Computed values

Q: What does PBE+U give for orthorhombic GdAg3Si2 in Imma?
A: The maximum local spin moment is 6.980 μ_B.

Q: What does DFT-LDA give for orthorhombic HfSi3C4 in Amm2 (Pm atomic arrangement)?
A: The volume is 11.4 Å^3/atom.